Calculated properties

ScMnRh2 [Fm-3m], (110) surface, 4.4 Å film / GGA-PBEsol / work function Φ: 4.03 eV
CsPtF6, slab model of the (11-20) surface, about 8 Å thick (on the ordered crystal's own axes), with Br for the outermost F / LDA / work function Φ: 6.15 eV
Mg2Ag2In, slab model of the (100) surface, about 8 Å thick (on the ordered crystal's own axes), with Hg for the outermost Ag / PBEsol+D3(BJ) / work function Φ: 4.01 eV
Ti3In2, (10-11) film, about 8 Å thick ({411} on the underlying cubic axes), with Tl for the outermost In / LDA / work function Φ: 4.39 eV
LaHg2, slab model of the (11-20) surface, about 8 Å thick, with Cd for the outermost Hg / r²SCAN / work function Φ: 3.76 eV
FePd3 [R-3m], (11-20) surface, 5.4 Å film / LDA / work function Φ: 5.00 eV
Ba2Au6ZnGa(11-20) surface [R-3m, #166], 10.3 Å film / GGA-PBEsol / work function Φ: 4.15 eV
PtPd4(1 1 0) surface [I4/m, #87], 13.0 Å film / r²SCAN+D3(BJ)-ATM+SOC / work function Φ: 4.77 eV
YPd2Au8 [C2/m], (100) surface, 7.2 Å film / WC / work function Φ: 4.74 eV
Ir2PdNi(11-20) surface [R-3m, #166], 4.0 Å film / r²SCAN / work function Φ: 4.74 eV
PdTaF6, Cl_F defect (site 1 of 2) in a sheet, 1 in 24 / r²SCAN / work function Φ: 6.11 eV
NiAu2In, slab model of the (100) surface, about 8 Å thick ({110} on the underlying tetragonal axes), with Ag for the outermost In / vdW-DF-C09 / work function Φ: 4.77 eV
MgPt2Si2(0 1 0) surface [C2/m, #12], 10.3 Å film / HSE / work function Φ: 4.28 eV
MgLaAu2Zn2(11-20) surface [P-3m1, #164], 8.9 Å film / vdW-DF3-opt1 / work function Φ: 4.04 eV
Hf5NbRu6(0 0 1) surface [Immm, #71], 20.3 Å film / r²SCAN / work function Φ: 4.33 eV
Pu(1 1 0) surface [Fddd, #70], 10.3 Å film / HSE / work function Φ: 3.23 eV